Simulation summary

ordered Sn0.25Si0.75O2 [No. 47] by PBE -> total energy with respect to the Immm-ordered phase 46.61 meV atom⁻¹
Nb6CoCu [No. 200], -0.8% uniaxial strain along [001] by r²SCAN -> electronic DOS in a window of about ±0.2 eV centered on the Fermi energy 0.859 states/eV per atom, E(ε) − E(0) 1.128 meV atom⁻¹, uniaxial stress σ (positive in tension) -2.622 GPa
Au2ZnSnS4 [No. 121], on the lattice of Au2ZnSnSe4 by PBEsol -> mean distance to the closest neighbouring atom 2.525 Å, average distance from the S site to its 4 nearest neighbors 2.552 Å
PtPdSi2 [No. 31] by PBE -> volume per atom 15.2 Å^3/atom
NiIrCl6 [No. 5] by LDA -> volume per atom 19.0 Å^3/atom
SnV3O4F6 [No. 225] by PBE+U -> largest local magnetic moment (spin contribution) 1.230 μB
Al6N5As [Cm] by r²SCAN -> theoretical density 3.535 g/cm^3, mean distance to the closest neighbouring atom 1.937 Å, cell length a 11.89 Å, b 3.258 Å, c-axis length 7.729 Å, lattice parameter β (conventional cell) 105.6 °
ordered Cd0.75Hg0.25Se0.5Te0.5 [No. 25], -2% biaxial strain in the (001) plane by Stillinger-Weber (force field) -> E(ε) − E(0) 5.286 meV atom⁻¹, average in-plane normal stress (+ tensile, − compressive) -1.376 GPa